Calculations on rock salt Al0.67Sc0.33N with Zn on 8.33% of the cation sites and O on 8.33% of the anion sites (stress-free, one quasi-random Al28Sc16Zn4N44O4 cell) with r²SCAN+rVV10 yield an effective coordination number of nitrogen of 5.7, an average bond distance of N to its bonded neighbors of 2.096 Å, an effective coordination number of oxygen of 4.6 and an average bond distance of O to its bonded neighbors of 2.080 Å.
With r²SCAN+rVV10, we obtain for Ga+Y co-substituted rocksalt AlN (cation-site fractions: 12.5% Ga, 12.5% Y) (0 GPa, Al36Ga6Y6N48 quasirandom supercell, single configuration) an effective coordination number of nitrogen of 5.6 and an average bond distance of N to its bonded neighbors of 2.073 Å.
Calculations on Be/Zr co-substituted AlN in the layered hexagonal phase, kept flat, with cation-site fractions of 8.33% and 8.33%, respectively (0 GPa, Al40Be4Zr4N48 quasirandom supercell, single configuration) with r²SCAN+rVV10 yield an effective coordination number of nitrogen of 4.4 and an average bond distance of N to its bonded neighbors of 1.944 Å.
Calculations on Zn+Sn co-substituted rocksalt AlN (cation-site fractions: 12.5% Zn, 12.5% Sn) (0 GPa, Al36Zn6Sn6N48 quasirandom supercell, single configuration) with r²SCAN+rVV10 yield an effective coordination number of nitrogen of 5.8 and an average bond distance of N to its bonded neighbors of 2.066 Å.